First-principles data

Compound  Space group  System  measured  Theory  Remark  Result
orthorhombic barium molybdenum fluoride BaMo₂F₈(010) surface  #71  12.5 Å film  -  hybrid DFT (HSE06)  not the ground state  specific surface energy 0.06 J/m2
AcCd2BiO6  R3  Cl substituting for O (site 1 of 2), 1 in 18  -  r2SCAN+D3(BJ)  doubtful: the moment doesn't fit the electron count, so bands are partly filled on this k-mesh  net μ_spin per cell 0.875 Bohr magnetons; max. atomic spin moment ms 0.192 Bohr magnetons
hexagonal molybdenum ruthenium germanide MoRuGe(112̄0) surface  #187  4.2 Å film  -  hybrid DFT (HSE06)  -  density of states N(E) averaged over approximately EF ± 0.2 eV 0.474 states/eV per atom
MnCu3Al6  P3m1  (11-20) surface, 8.2 Å film  -  HSE12s  -  vacuum work function 4.40 eV
trigonal Pt₃TeS₂Se₃  #156  Seᵢ (q = 0), 36-atom cell, from the pure elements  -  SevenNet-0 (machine-learned potential)  doubtful: it includes the strain energy of another functional's geometry  defect formation energy 2.04 eV
trigonal titanium tin platinum sulfide TiSnPt₂S₈  #156  -  -  r2SCAN+rVV10  -  lattice parameter along the a axis 3.547 Å; lattice parameter c 22.12 Å
Mg5Sb  Cmmm  (100) surface, 11.1 Å film  -  BEEF-vdW  doubtful: it includes the strain energy of another functional's geometry  specific surface energy 0.64 J/m2
monoclinic francium rubidium copper telluride FrRbCu₂Te₂(010) surface  #8  4.3 Å film  -  hybrid DFT (HSE06)  -  computed band-gap energy 2.38 eV
SrGeF6  R-3m  -  -  optB88-vdW  -  compression modulus 68 GPa
monoclinic In₈Te₂Se₃S₃  #8  -  -  rVV10  -  heat of formation -0.46 eV/atom
A15 V3Ir  Pm-3n  -  a = 4.785 Å (Cr3Si type)  DFT (r2SCAN)  -  lattice parameter along the a axis 4.761 Å; crystal density 10.62 g/cm³; average nearest-neighbor distance ⟨dNN⟩ 2.451 Å; average distance from Ir to its 12 nearest neighbors 2.662 Å
triclinic LiC₂HO₂(010) surface  #2  4.7 Å film  -  N12  -  valence band maximum below the vacuum level 6.07 eV